Computed values

Compound, Symmetry, Method, Result
ScMgRh2, Fm-3m, DFT (r2SCAN), Sc 3d PDOS at E_F (states/eV/Sc atom) 0.32; Rh 4d PDOS at E_F (states/eV/Rh atom) 0.38
RhPdGa, "I4mm, No. 107", DFT (r2SCAN), Rh 4d PDOS at E_F (states/eV/Rh atom) 0.78; Pd 4d PDOS at E_F (states/eV/Pd atom) 0.36; Ga 4s PDOS at E_F (states/eV/Ga atom) 0.052; Ga 4p PDOS at E_F (states/eV/Ga atom) 0.19
Ti3Pt7, C2/m, DFT (r2SCAN), Ti 3d PDOS at E_F (states/eV/Ti atom) 0.84; Pt 5d PDOS at E_F (states/eV/Pt atom) 0.18
Ag3In2SbSe6, "P-3m1, No. 164", DFT (r2SCAN), Ag 4d PDOS at E_F (states/eV/Ag atom) 0.044; In 5s PDOS at E_F (states/eV/In atom) 0.080; In 5p PDOS at E_F (states/eV/In atom) 0.012; Sb 5s PDOS at E_F (states/eV/Sb atom) 0.17; Sb 5p PDOS at E_F (states/eV/Sb atom) 0.039; Se 4p PDOS at E_F (states/eV/Se atom) 0.15